Computed values

Ni₉H (space group P-3m1, #164) by DFT (r2SCAN) -> energy of formation 0.01 eV per atom
Ba₄Zr₃O₁₀ (space group I4/mmm, #139), without spin polarization by DFT (PBE) -> volume 16.0 Å³ per atom
NiMn₂(BO₃)₂ (space group P2₁2₁2, #18) by a study of an altermagnet's splitting in HSE06 (with r²SCAN's k-mesh correction) (remark: from a coarse k-mesh) -> mean altermagnetic splitting in HSE06 0.070 eV
zinc aluminum telluride (ZnAl₂Te₄) (space group Cmc2₁, #36) by DFT (r2SCAN) -> volume 31.1 Å³ per atom
LaZn₂Ga₂ (space group I4/mmm, #139), compare: mixture by DFT-LDA -> calculated band gap in LDA 0.00 eV
InF (space group P4/nmm) by r²SCAN+U -> density 5.58 g/cm³, states at Fermi level 0.018 per eV per atom
CaHf₂O₃F₄ (space group R-3m, #166) by hybrid DFT (HSE06) -> calculated band gap 5.50 eV
FeRe₃O₁₂ (space group Fd-3, #203) by r²SCAN+U -> energy of formation -1.76 eV per atom
Ca₂YF₇ (space group Immm, #71) by DFT (r2SCAN) -> density 4.04 g/cm³, energy above competing phases 84 meV/atom, cohesive energy 5.70 eV/atom
boron phosphate (BPO₄) (space group P6₁, #169) by evGW0 from r²SCAN -> least direct gap by evGW0 11.02 eV
GdLuAl4 (space group F-43m) by DFT (r2SCAN) -> largest atomic moment 7.34 μB, magnetisation 0.77 T, size of the spin polarisation at Fermi level 23 %, lead of parallel spins over the best other order 41 meV per magnetic atom
MgPdHg (space group P-3m1) by DFT (r2SCAN) -> volume 17.6 Å³ per atom
Na3AlP2 (space group Ibam) by vdW-DF3-opt2 -> energy of formation -0.54 eV per atom
sodium nitride (Na₃N) (space group P6/mmm, #191) by DFT (r2SCAN) -> net moment 0.00 μB per atom
CrAl₆ (space group P312, #149) by DFT (r2SCAN) (remark: the magnetic order is undecided) -> net moment 0.01 μB per atom
MnCoSi (space group P-62m, #189), transition: Curie by PBE linear response -> Curie-Weiss temperature by linear response 574 K, magnon bandwidth by linear response 811 meV
LiMnCrCl₆ (space group P312, #149) by DFT (r2SCAN) -> density 2.81 g/cm³, energy above competing phases 26 meV/atom, cohesive energy 3.44 eV/atom
Pd2Sn4Bi3 (space group R-3m) by DFT (r2SCAN) -> net moment 0.00 μB per atom
MgPd2 (space group Immm) by DFT (r2SCAN) -> volume 15.5 Å³ per atom
BaHgSn (space group P6₃/mmc, #194), compare: mixture by RPBE against the same mixture -> energy in RPBE above the mixture of its competing phases -16 meV per atom
La₂NiCoO₆ (space group P2₁/c, #14) by r²SCAN+U -> volume 11.5 Å³ per atom
Re₂B (space group Fddd, #70) by DFT (r2SCAN) -> energy of formation -0.21 eV per atom
LaCo4Si4 (space group I4/m) by DFT (PBE) -> bulk modulus 149 GPa
FrCu2VS4 (space group Ama2) by r²SCAN+rVV10 -> density 4.59 g/cm³